Pb4V3O10 (space group I4/mmm) by WC => theoretical band gap 0.00 eV
PbSnSeTe (space group P4mm) by r²SCAN0 (remark: doubtful) => theoretical band gap 1.00 eV
Mo2ReSnS8 (space group Pmm2), Pmm2 order with 57% unlike pairs by r²SCAN+D3(BJ) => theoretical band gap 0.00 eV
C13H10N4S5 (space group C2), at 2 GPa by r²SCAN+D3(BJ) => theoretical band gap 0.51 eV